Relaxed structures from a DFT study of Si in place of Hf paired with a vacancy of O at the 180° domain wall on (100) in polar orthorhombic (Pca21) Hf0.5Zr0.5O2

They can include metastable forms and reference structures, such as a clean host or a free molecule. Learned potentials proposed many of the starting structures, and made any amorphous part.

The defect with the wall at one place (Hf31O127SiZr32), relaxed in r2SCAN+rVV10:
191
Lattice="5.0629 5.039 0 -5.0629 5.039 0 -0.0854 -0.0874 41.9046" pbc="T T T"
Hf -4.97 4.98 0.15
Hf 0.092 4.979 0.151
O -2.846 5.824 0.577
O 2.218 5.823 0.577
O -1.247 3.465 1.241
O -1.247 8.503 1.242
O 1.267 3.633 1.353
O 1.267 8.672 1.353
O -0.493 0.837 1.91
O -0.493 5.876 1.91
Zr -2.435 4.937 2.435
Zr 2.628 4.937 2.436
Hf 0.052 2.603 2.768
Hf 0.052 7.642 2.768
O -3.122 6.684 3.219
O 1.942 6.684 3.219
O -1.187 3.97 3.845
O 3.876 3.97 3.845
O -3.738 3.957 3.985
O 1.325 3.957 3.985
O -0.61 1.592 4.505
O -0.61 6.63 4.505
Zr -2.471 2.579 5.051
Zr 2.592 2.58 5.051
Hf 0.061 4.921 5.391
Hf 0.061 9.96 5.391
O -3.158 5.893 5.873
O 1.905 5.893 5.873
O -1.197 3.546 6.45
O -1.197 8.585 6.45
O 1.317 3.549 6.615
O 1.317 8.588 6.615
O -0.624 0.876 7.133
O -0.624 5.915 7.133
Zr -2.473 4.917 7.68
Zr 2.59 4.917 7.68
Hf 0.055 2.576 8.016
Hf 0.055 7.615 8.016
O -3.169 6.637 8.506
O 1.894 6.637 8.506
O -1.204 3.937 9.074
O 3.859 3.937 9.074
O -3.75 3.94 9.239
O 1.313 3.94 9.239
O -0.624 1.567 9.764
O -0.624 6.606 9.764
Zr -2.483 2.556 10.306
Zr -2.483 7.595 10.306
Hf 0.052 4.9 10.644
Hf 0.051 9.939 10.644
O -3.165 5.866 11.131
O 1.898 5.866 11.131
O -1.208 3.529 11.699
O -1.208 8.568 11.7
O 1.305 3.52 11.854
O 1.305 8.559 11.854
O -0.616 0.844 12.41
O -0.615 5.883 12.41
Zr -2.484 4.892 12.932
Zr 2.579 4.892 12.932
Hf 0.053 2.558 13.268
Hf 0.053 7.597 13.268
O -3.138 6.646 13.734
O 1.924 6.645 13.735
O -1.223 3.895 14.331
O 3.84 3.895 14.332
O -3.77 3.946 14.448
O 1.293 3.945 14.449
O -0.523 1.591 15.087
O -0.524 6.63 15.088
Zr -2.5 2.529 15.547
Zr -2.5 7.567 15.548
Hf 0.074 4.861 15.875
Hf 0.074 9.9 15.875
O -2.876 5.711 16.252
O 2.189 5.71 16.253
O 1.198 3.301 17.015
O -1.317 3.631 17.008
O 1.198 8.339 17.014
O -1.317 8.67 17.01
O 0.185 0.696 17.738
O 0.186 5.734 17.738
Zr -2.714 4.868 18.163
Zr 2.35 4.868 18.163
Hf -0.154 2.535 18.487
Hf -0.155 7.573 18.489
O -2.122 6.664 18.889
O 2.944 6.662 18.889
O -3.951 3.939 19.571
O 1.114 3.938 19.576
O -1.405 3.891 19.697
O 3.657 3.887 19.704
O 0.484 1.573 20.25
O 0.482 6.608 20.248
Zr 2.369 2.533 20.771
Zr 2.369 7.572 20.769
Hf -0.149 4.87 21.103
Hf -0.155 9.914 21.107
O -2 5.841 21.57
O 3.047 5.835 21.575
O 1.108 3.498 22.173
O 1.102 8.536 22.154
O -1.407 3.498 22.329
O -1.411 8.553 22.352
O 0.534 0.831 22.847
O 0.535 5.86 22.854
Zr -2.683 4.869 23.391
Zr 2.375 4.866 23.41
Hf -0.138 2.531 23.73
Hf -0.152 7.561 23.729
O -1.991 6.591 24.223
O 3.108 6.567 24.226
O -3.954 3.875 24.738
O 1.114 3.881 24.798
O -1.405 3.897 24.946
O 3.66 3.858 25.022
O 0.54 1.522 25.493
O 0.558 6.55 25.471
Zr 2.401 7.54 26.015
Zr 2.385 2.497 26.051
Hf -0.164 4.877 26.349
Hf -0.125 9.884 26.364
O -2.028 5.811 26.813
O 3.043 5.751 26.877
O 1.222 8.654 27.276
O -1.364 3.449 27.541
O 1.178 3.59 27.459
O -1.229 8.352 27.78
O 0.471 0.861 28.113
O 0.266 5.952 28.131
Zr -2.774 4.793 28.595
Zr 2.48 4.883 28.7
Hf -0.122 2.592 28.972
Si -0.545 7.16 28.967
O -2.122 6.638 29.405
O 3.007 6.688 29.465
O -1.391 3.968 30.142
O 1.084 4.065 30.062
O -3.877 4.179 30.208
O 3.573 4.042 30.269
O 0.469 1.707 30.764
Zr -2.703 2.697 31.19
Zr 2.374 2.637 31.271
Hf -0.194 4.901 31.598
Hf 4.9 4.964 31.563
O -1.977 5.95 32.07
O 2.989 5.986 32.081
O 1.091 3.593 32.666
O 1.081 8.596 32.674
O -1.41 3.612 32.764
O 3.63 3.624 32.829
O 0.506 6.009 33.208
O 0.524 0.919 33.339
Zr 2.37 5.008 33.844
Zr -2.705 4.979 33.867
Hf -0.151 2.622 34.214
Hf -0.163 7.688 34.203
O -2.005 6.693 34.692
O 3.071 6.712 34.7
O -3.964 4.005 35.277
O 1.095 4.008 35.254
O -1.417 4.01 35.408
O 3.648 4.007 35.425
O 0.532 6.653 35.918
O 0.518 1.638 35.96
Zr -2.684 2.626 36.488
Zr 2.378 2.63 36.485
Hf -0.15 4.962 36.824
Hf 4.91 4.963 36.833
O -1.998 5.935 37.315
O 3.061 5.932 37.319
O 1.108 3.6 37.887
O 1.105 8.633 37.89
O -1.411 3.576 38.016
O -1.413 8.616 38.023
O 0.491 0.893 38.611
O 0.49 5.937 38.599
Zr -2.658 4.955 39.107
Zr 2.403 4.955 39.108
Hf -0.178 2.624 39.445
Hf -0.177 7.663 39.446
O -2.128 6.754 39.906
O 2.934 6.755 39.904
O -3.874 3.899 40.521
O 1.188 3.898 40.519
O -1.331 4.113 40.621
O 3.731 4.112 40.623
O 0.168 1.703 41.256
O 0.171 6.739 41.253
Zr -2.667 2.562 41.729
Zr 2.395 2.562 41.729

The defect with the wall at one place (Hf31O127SiZr32), relaxed in r2SCAN+rVV10:
191
Lattice="5.0629 5.039 0 -5.0629 5.039 0 -0.0854 -0.0874 41.9046" pbc="T T T"
Hf 0.102 4.912 0.161
Hf 0.102 9.95 0.161
O -2.838 5.756 0.587
O 2.224 5.756 0.586
O -1.238 8.437 1.25
O -1.238 3.398 1.251
O 1.277 3.565 1.365
O 1.277 8.605 1.367
O -0.487 0.771 1.919
O -0.487 5.809 1.92
Zr -2.427 4.871 2.447
Zr 2.636 4.871 2.446
Hf 0.059 2.536 2.777
Hf 0.06 7.574 2.779
O -3.119 6.615 3.23
O 1.949 6.618 3.23
O 3.885 3.905 3.849
O -1.18 3.903 3.854
O -3.73 3.887 4.006
O 1.332 3.892 3.998
O -0.609 1.526 4.515
O -0.608 6.561 4.512
Zr -2.463 2.514 5.065
Zr -2.464 7.553 5.062
Hf 0.064 4.855 5.4
Hf 0.07 9.9 5.404
O -3.151 5.832 5.891
O 1.895 5.839 5.886
O -1.187 8.524 6.441
O -1.193 3.485 6.461
O 1.322 3.483 6.628
O 1.326 8.539 6.652
O -0.63 0.823 7.137
O -0.631 5.853 7.144
Zr -2.462 4.854 7.708
Zr 2.595 4.856 7.689
Hf 0.051 2.517 8.026
Hf 0.065 7.546 8.025
O -3.2 6.551 8.53
O 1.899 6.574 8.526
O 3.869 3.86 9.031
O -1.199 3.866 9.091
O 1.319 3.884 9.245
O -3.746 3.844 9.321
O -0.632 1.506 9.787
O -0.649 6.534 9.765
Zr -2.47 2.485 10.348
Zr -2.488 7.528 10.313
Hf 0.078 4.865 10.646
Hf 0.04 9.872 10.661
O 1.938 5.802 11.114
O -3.13 5.74 11.176
O -1.309 8.646 11.571
O 1.278 3.439 11.839
O -1.264 3.58 11.755
O 1.141 8.342 12.081
O -0.56 0.853 12.409
O -0.357 5.945 12.426
Zr 2.689 4.784 12.893
Zr -2.565 4.873 12.999
Hf 0.038 2.583 13.27
Si 0.455 7.149 13.265
O 2.03 6.625 13.707
O -3.093 6.677 13.763
O 1.308 3.957 14.441
O -1.167 4.056 14.358
O 3.795 4.171 14.504
O -3.656 4.031 14.57
O -0.555 1.698 15.06
Zr 2.622 2.688 15.488
Zr -2.454 2.63 15.571
Hf 0.112 4.895 15.895
Hf -4.982 4.956 15.862
O 1.892 5.946 16.369
O -3.075 5.981 16.38
O -1.172 3.588 16.962
O -1.162 8.591 16.97
O 1.329 3.608 17.066
O 1.352 8.659 17.132
O -0.593 6.006 17.501
O -0.611 0.916 17.633
Zr -2.45 5.004 18.144
Zr 2.623 4.973 18.167
Hf 0.068 2.617 18.511
Hf 0.08 7.682 18.5
O -3.159 6.704 19
O 1.916 6.684 18.993
O -1.177 4.003 19.55
O 3.882 4 19.573
O -3.729 3.997 19.733
O 1.335 4 19.715
O -0.609 1.63 20.248
O -0.625 6.644 20.205
Zr -2.462 2.623 20.788
Zr 2.6 2.62 20.79
Hf -4.992 4.961 21.13
Hf 0.068 4.96 21.12
O -3.155 5.937 21.621
O 1.904 5.94 21.618
O -1.188 3.593 22.18
O -1.186 8.627 22.183
O 1.325 3.588 22.344
O 1.327 8.629 22.352
O -0.616 0.918 22.875
O -0.615 5.962 22.863
Zr -2.466 4.962 23.416
Zr 2.595 4.962 23.414
Hf 0.066 2.62 23.752
Hf 0.066 7.659 23.753
O -3.155 6.687 24.241
O 1.908 6.685 24.241
O -1.195 3.98 24.808
O 3.866 3.98 24.81
O -3.743 3.989 24.966
O 1.319 3.99 24.963
O -0.601 1.623 25.518
O -0.603 6.659 25.515
Zr -2.473 2.606 26.041
Zr 2.59 2.607 26.04
Hf -4.999 4.944 26.378
Hf 0.064 4.944 26.378
O -3.126 5.89 26.845
O 1.936 5.89 26.845
O -1.209 3.594 27.44
O -1.209 8.632 27.44
O 1.304 3.547 27.558
O 1.304 8.586 27.558
O -0.518 0.856 28.197
O -0.518 5.895 28.196
Zr -2.489 4.949 28.657
Zr 2.574 4.949 28.657
Hf 0.087 2.62 28.985
Hf 0.087 7.66 28.985
O -2.874 6.804 29.362
O 2.19 6.804 29.362
O -1.307 3.839 30.114
O 3.756 3.839 30.114
O -3.852 4.169 30.13
O 1.211 4.169 30.129
O 0.184 1.73 30.847
O 0.184 6.769 30.847
Zr -2.7 2.591 31.273
Zr 2.363 2.591 31.273
Hf -0.146 4.928 31.597
Hf 4.917 4.928 31.598
O -2.118 5.829 31.999
O 2.945 5.829 31.999
O 1.123 3.509 32.687
O 1.123 8.548 32.687
O -1.394 3.559 32.801
O -1.394 8.598 32.801
O 0.487 0.832 33.363
O 0.486 5.871 33.363
Zr -2.685 4.904 33.878
Zr 2.377 4.904 33.878
Hf -0.147 2.572 34.214
Hf -0.147 7.611 34.214
O -2.01 6.645 34.674
O 3.053 6.645 34.674
O -3.948 3.935 35.284
O 1.115 3.935 35.284
O -1.402 3.935 35.428
O 3.661 3.935 35.428
O 0.519 1.57 35.97
O 0.519 6.609 35.97
Zr -2.676 2.554 36.498
Zr 2.387 2.554 36.498
Hf -0.138 4.893 36.841
Hf -0.138 9.932 36.841
O -1.997 5.856 37.319
O 3.066 5.856 37.319
O 1.121 3.526 37.903
O 1.121 8.565 37.903
O -1.4 3.505 38.029
O -1.4 8.543 38.029
O 0.496 0.82 38.622
O 0.495 5.859 38.622
Zr -2.648 4.883 39.119
Zr 2.415 4.883 39.119
Hf -0.167 2.554 39.456
Hf -0.166 7.593 39.456
O -2.122 6.685 39.912
O 2.941 6.686 39.912
O -3.864 3.829 40.533
O 1.199 3.829 40.532
O -1.321 4.043 40.632
O 3.741 4.043 40.631
O 0.173 1.634 41.267
O 0.173 6.673 41.268
Zr -2.656 2.493 41.739
Zr 2.407 2.494 41.739

The defect with the wall at one place (Hf31O127SiZr32), relaxed in r2SCAN+rVV10:
191
Lattice="5.0629 5.039 0 -5.0629 5.039 0 -0.0854 -0.0874 41.9046" pbc="T T T"
Hf -4.948 4.974 0.149
Hf 0.115 4.974 0.149
O -2.977 5.873 0.552
O 2.086 5.873 0.552
O -1.155 3.55 1.237
O -1.155 8.588 1.237
O 1.361 3.603 1.358
O 1.361 8.642 1.358
O -0.525 0.873 1.912
O -0.525 5.912 1.912
Zr -2.41 4.943 2.432
Zr 2.653 4.943 2.432
Hf 0.11 2.61 2.767
Hf 0.109 7.649 2.767
O -3.096 6.677 3.229
O 1.967 6.677 3.229
O -1.152 3.97 3.836
O 3.911 3.97 3.836
O -3.697 3.964 3.992
O 1.366 3.964 3.992
O -0.567 1.599 4.511
O -0.567 6.638 4.511
Zr -2.429 2.581 5.056
Zr -2.429 7.62 5.056
Hf -4.965 4.927 5.393
Hf 0.098 4.927 5.393
O -3.121 5.897 5.879
O 1.942 5.897 5.879
O -1.16 3.55 6.451
O -1.16 8.589 6.452
O 1.354 3.551 6.62
O 1.354 8.589 6.619
O -0.589 0.877 7.136
O -0.589 5.916 7.136
Zr -2.438 4.917 7.685
Zr 2.624 4.917 7.685
Hf 0.09 2.577 8.021
Hf 0.09 7.616 8.02
O -3.136 6.635 8.511
O 1.926 6.635 8.511
O -1.172 3.933 9.078
O 3.891 3.933 9.078
O -3.717 3.938 9.245
O 1.345 3.938 9.245
O -0.592 1.563 9.768
O -0.592 6.603 9.768
Zr -2.451 2.551 10.311
Zr -2.452 7.59 10.311
Hf 0.082 4.896 10.649
Hf 0.082 9.935 10.649
O -3.135 5.861 11.137
O 1.929 5.861 11.137
O -1.178 3.523 11.704
O -1.179 8.561 11.706
O 1.334 3.513 11.86
O 1.334 8.551 11.859
O -0.588 0.836 12.415
O -0.587 5.875 12.416
Zr -2.457 4.883 12.938
Zr 2.606 4.882 12.938
Hf 0.081 2.549 13.274
Hf 0.08 7.589 13.274
O -3.11 6.639 13.739
O 1.949 6.634 13.741
O -1.198 3.883 14.337
O 3.865 3.884 14.342
O -3.745 3.938 14.449
O 1.318 3.936 14.455
O -0.497 1.578 15.093
O -0.497 6.621 15.097
Zr -2.478 2.513 15.554
Zr -2.476 7.555 15.553
Hf 0.095 4.847 15.88
Hf 0.1 9.887 15.882
O -2.845 5.695 16.25
O 2.209 5.696 16.266
O 1.22 3.284 17.019
O -1.294 3.611 17.014
O 1.214 8.318 17.005
O -1.298 8.665 17.032
O 0.228 0.683 17.745
O 0.21 5.712 17.751
Zr 2.358 4.845 18.178
Zr -2.697 4.854 18.165
Hf -0.13 2.517 18.494
Hf -0.141 7.553 18.494
O 2.984 6.627 18.898
O -2.108 6.654 18.898
O -3.938 3.902 19.535
O 1.126 3.908 19.589
O -1.393 3.878 19.689
O 3.674 3.847 19.759
O 0.493 1.555 20.278
O 0.515 6.584 20.253
Zr 2.376 2.506 20.8
Zr 2.394 7.544 20.767
Hf -0.167 4.872 21.098
Hf -0.123 9.876 21.12
O -2.054 5.799 21.531
O 3.022 5.736 21.605
O 1.216 8.637 22.049
O 1.173 3.581 22.221
O -1.368 3.451 22.29
O -1.238 8.348 22.521
O 0.458 0.848 22.872
O 0.243 5.937 22.887
Zr -2.777 4.788 23.346
Zr 2.472 4.875 23.448
Hf -0.129 2.586 23.721
Si -0.551 7.159 23.715
O -2.129 6.636 24.149
O 2.995 6.681 24.206
O 1.078 4.06 24.815
O -1.399 3.956 24.893
O 3.567 4.031 25.015
O -3.881 4.176 24.961
O 0.459 1.7 25.514
Zr -2.716 2.685 25.937
Zr 2.363 2.627 26.021
Hf -0.206 4.887 26.349
Hf 4.889 4.954 26.311
O -1.988 5.94 26.819
O 2.976 5.975 26.829
O 1.077 3.578 27.416
O 1.066 8.58 27.421
O -1.424 3.6 27.518
O 3.616 3.614 27.58
O 0.496 5.995 27.957
O 0.514 0.905 28.086
Zr -2.721 4.962 28.618
Zr 2.353 4.993 28.596
Hf -0.165 2.606 28.963
Hf -0.178 7.671 28.952
O -2.015 6.672 29.444
O 3.061 6.692 29.453
O -3.98 3.987 30.025
O 1.079 3.99 30.004
O -1.435 3.986 30.168
O 3.63 3.983 30.184
O 0.509 1.614 30.701
O 0.523 6.63 30.659
Zr -2.7 2.603 31.243
Zr 2.362 2.606 31.24
Hf -0.169 4.944 31.573
Hf 4.891 4.945 31.582
O -2.007 5.921 32.071
O 3.052 5.918 32.075
O 1.085 3.573 32.633
O 1.082 8.607 32.636
O -1.428 3.569 32.797
O -1.429 8.609 32.805
O 0.513 0.897 33.329
O 0.512 5.941 33.317
Zr -2.7 4.938 33.868
Zr 2.361 4.938 33.869
Hf -0.172 2.597 34.206
Hf -0.172 7.636 34.207
O -2.014 6.66 34.695
O 3.049 6.662 34.694
O -3.973 3.954 35.263
O 1.089 3.953 35.262
O -1.427 3.963 35.418
O 3.635 3.963 35.42
O 0.492 1.594 35.972
O 0.495 6.63 35.969
Zr -2.698 2.576 36.494
Zr 2.364 2.576 36.495
Hf -0.173 4.915 36.833
Hf 4.89 4.915 36.833
O -2.047 5.859 37.3
O 3.016 5.859 37.3
O 1.098 3.561 37.894
O 1.098 8.6 37.894
O -1.415 3.514 38.013
O -1.415 8.554 38.013
O 0.406 0.822 38.653
O 0.406 5.861 38.652
Zr -2.686 4.912 39.111
Zr 2.377 4.912 39.111
Hf -0.201 2.585 39.442
Hf -0.201 7.624 39.442
O -2.302 6.767 39.817
O 2.761 6.767 39.817
O -3.87 3.8 40.57
O 1.193 3.801 40.57
O -1.326 4.13 40.586
O 3.737 4.13 40.586
O -0.296 1.69 41.302
O -0.296 6.729 41.302
Zr -2.48 2.548 41.729
Zr -2.48 7.587 41.728

The defect with the wall at one place (Hf31O127SiZr32), relaxed in r2SCAN+rVV10:
191
Lattice="5.0629 5.039 0 -5.0629 5.039 0 -0.0854 -0.0874 41.9046" pbc="T T T"
Hf 0.116 4.974 0.15
Hf -4.947 4.974 0.15
O -2.977 5.874 0.552
O 2.086 5.874 0.552
O -1.154 3.551 1.238
O -1.154 8.59 1.238
O 1.362 3.604 1.358
O 1.362 8.643 1.358
O -0.523 0.875 1.912
O -0.523 5.914 1.912
Zr -2.408 4.945 2.432
Zr 2.655 4.945 2.432
Hf 0.111 2.612 2.767
Hf 0.111 7.651 2.767
O -3.094 6.679 3.23
O 1.969 6.679 3.23
O -1.15 3.973 3.836
O 3.913 3.973 3.836
O -3.695 3.966 3.993
O 1.368 3.966 3.993
O -0.565 1.602 4.511
O -0.565 6.641 4.511
Zr -2.426 2.586 5.057
Zr -2.426 7.625 5.057
Hf -4.963 4.931 5.394
Hf 0.1 4.931 5.394
O -3.12 5.902 5.88
O 1.944 5.902 5.88
O -1.157 3.555 6.452
O -1.157 8.594 6.452
O 1.357 3.556 6.622
O 1.357 8.595 6.622
O -0.588 0.883 7.135
O -0.588 5.922 7.135
Zr -2.435 4.923 7.686
Zr 2.628 4.923 7.687
Hf 0.093 2.582 8.021
Hf 0.093 7.621 8.021
O -3.136 6.639 8.513
O 1.926 6.638 8.514
O -1.168 3.94 9.078
O 3.895 3.939 9.078
O -3.713 3.942 9.25
O 1.35 3.942 9.251
O -0.594 1.567 9.763
O -0.595 6.607 9.763
Zr -2.447 2.558 10.314
Zr -2.447 7.596 10.314
Hf 0.083 4.904 10.649
Hf 0.083 9.943 10.65
O -3.141 5.875 11.143
O 1.923 5.874 11.143
O -1.174 3.531 11.704
O -1.175 8.57 11.706
O 1.338 3.526 11.873
O 1.339 8.564 11.872
O -0.601 0.856 12.398
O -0.6 5.895 12.398
Zr -2.454 4.895 12.941
Zr 2.608 4.895 12.941
Hf 0.08 2.556 13.278
Hf 0.079 7.595 13.279
O -3.139 6.622 13.765
O 1.92 6.619 13.766
O -1.184 3.911 14.335
O 3.878 3.913 14.339
O -3.731 3.925 14.485
O 1.331 3.924 14.49
O -0.585 1.553 15.043
O -0.587 6.594 15.045
Zr -2.46 2.534 15.564
Zr -2.463 7.576 15.566
Hf 0.075 4.874 15.908
Hf 0.074 9.911 15.903
O -3.115 5.819 16.367
O 1.954 5.811 16.375
O -1.2 3.523 16.966
O -1.2 8.558 16.981
O 1.31 3.471 17.082
O 1.316 8.504 17.065
O -0.496 0.772 17.727
O -0.506 5.826 17.726
Zr -2.487 4.885 18.177
Zr 2.585 4.867 18.185
Hf 0.091 2.546 18.515
Hf 0.11 7.593 18.508
O -2.882 6.742 18.895
O 2.238 6.728 18.878
O -1.301 3.782 19.636
O -3.851 4.097 19.603
O 3.761 3.743 19.689
O 1.214 4.095 19.651
O 0.174 1.657 20.39
O 0.247 6.694 20.36
Zr 2.355 2.523 20.813
Zr 2.39 7.542 20.796
Hf -0.162 4.881 21.102
Hf -0.121 9.865 21.133
O -2.146 5.769 21.475
O 2.933 5.679 21.562
O 1.21 8.588 22.089
O 1.166 3.543 22.247
O -1.37 3.472 22.291
O -1.249 8.349 22.513
O 0.423 0.806 22.898
O 0.199 5.899 22.912
Zr -2.781 4.778 23.349
Zr 2.461 4.857 23.451
Hf -0.138 2.572 23.718
Si -0.562 7.157 23.714
O -2.147 6.638 24.136
O 2.976 6.676 24.186
O 1.075 4.051 24.823
O -1.402 3.942 24.894
O 3.566 4.02 25.013
O -3.879 4.17 24.97
O 0.447 1.694 25.516
Zr -2.721 2.674 25.935
Zr 2.357 2.618 26.021
Hf 4.886 4.944 26.312
Hf -0.211 4.874 26.351
O -1.994 5.929 26.815
O 2.968 5.963 26.824
O 1.074 3.567 27.419
O 1.063 8.568 27.423
O -1.428 3.59 27.518
O 3.613 3.604 27.58
O 0.491 5.984 27.958
O 0.509 0.895 28.086
Zr -2.725 4.953 28.618
Zr 2.35 4.984 28.595
Hf -0.168 2.597 28.964
Hf -0.181 7.662 28.952
O -2.019 6.664 29.443
O 3.057 6.683 29.451
O -3.983 3.979 30.026
O 1.076 3.983 30.004
O -1.438 3.977 30.168
O 3.627 3.974 30.184
O 0.506 1.607 30.701
O 0.52 6.623 30.659
Zr -2.703 2.596 31.243
Zr 2.36 2.599 31.24
Hf -0.171 4.937 31.573
Hf 4.888 4.937 31.583
O -2.009 5.914 32.07
O 3.05 5.912 32.074
O 1.083 3.567 32.633
O 1.081 8.6 32.636
O -1.43 3.562 32.798
O -1.431 8.603 32.805
O 0.511 0.891 33.329
O 0.51 5.935 33.317
Zr -2.701 4.933 33.868
Zr 2.359 4.933 33.87
Hf -0.174 2.592 34.206
Hf -0.173 7.631 34.207
O -2.015 6.655 34.695
O 3.048 6.657 34.694
O -3.974 3.95 35.263
O 1.087 3.949 35.262
O -1.428 3.959 35.418
O 3.634 3.958 35.42
O 0.491 1.591 35.972
O 0.494 6.627 35.969
Zr -2.699 2.573 36.494
Zr 2.363 2.573 36.495
Hf -0.174 4.911 36.833
Hf 4.889 4.911 36.833
O -2.047 5.856 37.3
O 3.015 5.856 37.3
O 1.098 3.559 37.894
O 1.098 8.597 37.894
O -1.415 3.512 38.013
O -1.415 8.551 38.014
O 0.406 0.82 38.653
O 0.406 5.859 38.652
Zr -2.686 4.911 39.112
Zr 2.377 4.911 39.112
Hf -0.2 2.583 39.442
Hf -0.2 7.622 39.442
O -2.302 6.765 39.818
O 2.761 6.766 39.818
O -3.869 3.8 40.57
O 1.194 3.8 40.57
O -1.325 4.13 40.586
O 3.738 4.13 40.586
O -0.296 1.69 41.302
O -0.296 6.729 41.302
Zr -2.479 2.548 41.729
Zr -2.479 7.587 41.729

The defect with the wall at one place (Hf31O127SiZr32), relaxed in r2SCAN+rVV10:
191
Lattice="5.0629 5.039 0 -5.0629 5.039 0 -0.0854 -0.0874 41.9046" pbc="T T T"
Hf -4.947 4.963 0.156
Hf 0.116 4.963 0.156
O -2.825 5.804 0.582
O 2.238 5.804 0.582
O -1.227 3.443 1.246
O -1.227 8.482 1.247
O 1.287 3.613 1.359
O 1.287 8.652 1.359
O -0.475 0.816 1.914
O -0.475 5.854 1.914
Zr -2.416 4.914 2.441
Zr 2.647 4.914 2.441
Hf 0.07 2.58 2.773
Hf 0.07 7.62 2.773
O -3.105 6.66 3.223
O 1.958 6.66 3.223
O -1.171 3.945 3.85
O 3.892 3.945 3.85
O -3.721 3.932 3.991
O 1.342 3.932 3.991
O -0.595 1.566 4.508
O -0.595 6.605 4.508
Zr -2.456 2.552 5.056
Zr -2.456 7.591 5.056
Hf 0.075 4.895 5.396
Hf 0.075 9.934 5.396
O -3.146 5.867 5.878
O 1.917 5.867 5.878
O -1.184 3.518 6.454
O -1.184 8.557 6.454
O 1.33 3.522 6.621
O 1.33 8.56 6.621
O -0.616 0.847 7.134
O -0.615 5.886 7.134
Zr -2.462 4.887 7.686
Zr 2.601 4.887 7.686
Hf 0.064 2.546 8.02
Hf 0.064 7.585 8.02
O -3.165 6.601 8.512
O 1.897 6.601 8.512
O -1.196 3.904 9.077
O 3.867 3.904 9.078
O -3.741 3.904 9.249
O 1.322 3.904 9.25
O -0.625 1.53 9.759
O -0.625 6.57 9.759
Zr -2.477 2.52 10.313
Zr -2.476 7.559 10.313
Hf 0.053 4.867 10.647
Hf 0.053 9.906 10.647
O -3.175 5.84 11.143
O 1.89 5.839 11.142
O -1.204 3.493 11.701
O -1.204 8.532 11.703
O 1.31 3.491 11.875
O 1.31 8.528 11.873
O -0.639 0.82 12.388
O -0.638 5.859 12.386
Zr -2.484 4.858 12.94
Zr 2.579 4.858 12.94
Hf 0.046 2.516 13.274
Hf 0.044 7.555 13.275
O -3.183 6.575 13.768
O 1.876 6.573 13.768
O -1.215 3.873 14.331
O 3.846 3.873 14.336
O -3.761 3.881 14.493
O 1.303 3.877 14.5
O -0.638 1.502 15.015
O -0.641 6.543 15.016
Zr -2.497 2.493 15.564
Zr -2.498 7.532 15.567
Hf 0.037 4.835 15.903
Hf 0.033 9.873 15.898
O -3.193 5.808 16.39
O 1.885 5.802 16.395
O -1.224 3.461 16.959
O -1.228 8.503 16.974
O 1.289 3.458 17.121
O 1.289 8.487 17.099
O -0.643 5.83 17.64
O -0.646 0.778 17.652
Zr -2.502 4.831 18.175
Zr 2.558 4.83 18.19
Hf 0.029 2.474 18.543
Hf 0.018 7.537 18.523
O -3.163 6.577 19.006
O 1.856 6.551 19.015
O -1.232 3.853 19.588
O 3.817 3.853 19.646
O -3.784 3.892 19.671
O 1.288 3.866 19.726
O -0.609 1.486 20.298
O -0.621 6.545 20.276
Zr -2.539 2.485 20.793
Zr -2.534 7.517 20.812
Hf 0.042 4.817 21.128
Hf 0.048 9.792 21.167
O 1.965 5.734 21.649
O -3.167 5.781 21.59
O -1.276 3.482 22.199
O 1.291 8.443 22.215
O 1.23 3.399 22.345
O -1.244 8.352 22.421
O -0.648 5.77 22.832
O -0.363 0.677 22.954
Zr -2.641 4.741 23.334
Zr 2.606 4.901 23.456
Hf -0.106 2.54 23.718
Si -0.783 7.168 23.735
O -2.447 6.783 24.137
O 2.819 6.772 24.223
O -1.296 3.936 24.878
O 1.176 4.231 24.86
O 3.685 3.94 25.017
O -3.78 4.249 24.981
O 0.394 1.767 25.545
Zr -2.648 2.725 25.965
Zr 2.35 2.672 26.05
Hf -0.157 4.939 26.335
Hf 4.936 4.971 26.311
O -1.958 5.977 26.794
O 3.024 5.984 26.823
O 1.1 3.623 27.44
O 1.104 8.615 27.428
O -1.381 3.649 27.518
O 3.653 3.654 27.593
O 0.546 6.056 27.93
O 0.567 0.947 28.082
Zr -2.679 5.005 28.616
Zr 2.395 5.034 28.598
Hf -0.125 2.645 28.968
Hf -0.136 7.715 28.954
O -1.97 6.71 29.442
O 3.103 6.733 29.448
O -3.937 4.03 30.026
O 1.12 4.031 30.008
O -1.393 4.024 30.169
O 3.671 4.022 30.19
O 0.553 1.654 30.699
O 0.57 6.667 30.652
Zr -2.658 2.644 31.243
Zr 2.405 2.646 31.241
Hf -0.125 4.984 31.573
Hf 4.935 4.985 31.583
O -1.961 5.963 32.071
O 3.098 5.962 32.075
O 1.128 3.613 32.633
O 1.126 8.646 32.635
O -1.385 3.611 32.8
O -1.386 8.651 32.808
O 0.562 0.94 33.324
O 0.561 5.984 33.31
Zr -2.655 4.979 33.868
Zr 2.405 4.98 33.87
Hf -0.126 2.637 34.205
Hf -0.126 7.676 34.206
O -1.961 6.695 34.699
O 3.102 6.698 34.698
O -3.928 3.994 35.261
O 1.133 3.994 35.26
O -1.383 4.002 35.424
O 3.679 4.001 35.427
O 0.551 1.626 35.956
O 0.554 6.662 35.953
Zr -2.653 2.616 36.493
Zr 2.409 2.615 36.494
Hf -0.12 4.957 36.834
Hf 4.943 4.958 36.834
O -1.971 5.922 37.323
O 3.092 5.922 37.323
O 1.136 3.589 37.891
O 1.136 8.627 37.89
O -1.383 3.565 38.025
O -1.383 8.604 38.026
O 0.519 0.883 38.614
O 0.518 5.922 38.613
Zr -2.631 4.939 39.114
Zr 2.432 4.94 39.114
Hf -0.152 2.611 39.451
Hf -0.152 7.65 39.451
O -2.102 6.74 39.91
O 2.961 6.74 39.91
O -3.849 3.882 40.524
O 1.213 3.882 40.524
O -1.307 4.097 40.628
O 3.756 4.097 40.629
O 0.194 1.685 41.26
O 0.194 6.724 41.26
Zr -2.646 2.542 41.735
Zr 2.417 2.542 41.735
